DFT results

orthorhombic Sn₂Au₃Mg₈ [Cmmm, orthorhombic], (110) surface plane, 7.6 Å slab
functional: HSE06 hybrid DFT
work function φ: 3.8 eV

monoclinic Al₂Ca₃Ge₄ [C2/m, monoclinic], (110) surface plane, 7.7 Å slab
functional: r2SCAN meta-GGA
work function φ: 3.4 eV

monoclinic NbO₂ [P2₁/c, monoclinic], (001) surface plane, 7.6 Å slab
functional: vdW-DF-cx
work function φ: 4.8 eV

monoclinic Cr₂FeSe₄ [C2/m, monoclinic], (110) surface plane, 13.6 Å slab
functional: DFT (PBEsol)
work function φ: 4.8 eV

tetragonal Sn₂Pd₄La [P4₂/mnm, tetragonal], (001) surface plane, 4.2 Å slab
functional: rev-vdW-DF2
work function φ: 4.0 eV

rhombohedral Sn₄PdIr₂ [R3̄m, rhombohedral], (101̄1) surface plane, 3.6 Å slab
functional: HSE06 hybrid DFT
work function φ: 4.2 eV

tetragonal Zn₃AgRh₂ [P4/mmm, tetragonal], (110) surface plane, 8.6 Å slab
functional: DFT (PBEsol)
work function φ: 4.8 eV

orthorhombic Co₂Mn [Cmcm, orthorhombic], (010) surface plane, 12.7 Å slab
functional: DFT (PBEsol)
work function φ: 5.1 eV

rhombohedral Ni₂Pt₂Co [R3m, rhombohedral], (112̄0) surface plane, 9.2 Å slab
functional: DFT (PBEsol)
work function φ: 4.9 eV

Zr2CoGe2 [C2/m], (010) surface, 3.9 Å film
functional: DFT (PBEsol)
work function φ: 4.4 eV

tetragonal AgNbHf [P4/nmm, tetragonal], (001) surface plane, 9.6 Å slab
functional: HSEsol+SOC
work function φ: 4.0 eV

MgLaIrGe2, (100) film, about 12 Å thick
functional: rev-vdW-DF2
work function φ: 3.7 eV

Ba2Mg3Pt2 [C2/m], (110) surface, 12.0 Å film
functional: WC
work function φ: 2.4 eV

tetragonal MnV₂Ti₂ [I4/mmm, tetragonal], (110) surface plane, 6.4 Å slab
functional: r2SCAN+rVV10
remark: doubtful
work function φ: 4.6 eV

monoclinic TiMn₂Se₄ [Cm, monoclinic], (010) surface plane, 8.7 Å slab
functional: HISS
work function φ: 5.7 eV

rhombohedral ordered Hf₀.₅Ti₀.₅Ni [R3̄m, rhombohedral], (112̄0) surface plane, 8.3 Å slab
functional: r2SCAN meta-GGA
work function φ: 3.9 eV

monoclinic TaHf₃Se₈ [P2/m, monoclinic], freestanding sheet, 2L
functional: r2SCAN+D3(BJ)
work function φ: 5.1 eV

TiNi4Cu3 [I4/mmm], (100) surface, 3.6 Å film
functional: r2SCAN meta-GGA
work function φ: 4.7 eV

orthorhombic Al₆NiFe₅ [Cmmm, orthorhombic], (010) surface plane, 6.0 Å slab
functional: DFT (PBEsol)
work function φ: 4.8 eV

tetragonal AuTiZr₂ [P4/mmm, tetragonal], (110) surface plane, 4.4 Å slab
functional: DFT (PBEsol)
work function φ: 3.9 eV

ScPtSn, (110) film, about 9 Å thick, with Ni for the outermost Pt
functional: DFT (PBEsol)
work function φ: 3.7 eV

In₂CuLa, thin (001)-oriented layer, approximately 11 Å thick, indexed in the ordered unit cell, with Ga on the outermost In sites
functional: DFT (PBEsol)
work function φ: 3.9 eV

Fe₂CaSiP, thin (100)-oriented layer, ca. 8 Å thick, outermost calcium exchanged for barium
functional: r2SCAN meta-GGA
remark: doubtful: the cell isn't fully relaxed
work function φ: 2.9 eV

rhombohedral PdIr₂Y₄ [R3̄m, rhombohedral], (101̄1) surface plane, 8.2 Å slab
functional: rMS-RPBEl
work function φ: 2.6 eV